In6P5Sb in No. 6, Pb_In (site 6 of 6), 1 in 12 by PBEsol+D3 (remark: doubtful: it includes the strain energy of another functional's geometry) -> substitution energy 1.30 eV
RbZn4As3 in No. 123, Sr_Rb, 1 in 4 by r²SCAN -> substitution energy -0.22 eV
Y2AsBr3 in No. 123, Se_As, 1 in 4 by LDA -> substitution energy -1.79 eV
α-lithium aluminum oxide in No. 166, P_O, under -0.75% of biaxial strain in the (0001) plane ({111} on the underlying cubic axes), 1 in 14 by GGA-PBEsol -> substitution energy 9.93 eV
SnSi3 in No. 160, P_Si (next to 3 Si and 1 Sn), under +3% of biaxial strain in the (0001) plane ({111} on the underlying cubic axes), 1 in 21 by GGA-PBEsol -> substitution energy 0.33 eV
hexagonal lanthana in No. 164, Cl_O (4-fold site), 1 in 18 by rev-vdW-DF2 (remark: doubtful: it includes the strain energy of another functional's geometry) -> substitution energy 4.77 eV
4H-silicon carbide, Sb_Si (site 1 of 2), 1 in 16 by GGA-PBE -> substitution energy 4.67 eV
CdGa2 in P-3m1, Zn substituting for Ga, 1 in 18 by GGA-PBEsol (remark: doubtful: it includes the strain energy of another functional's geometry) -> substitution energy 0.07 eV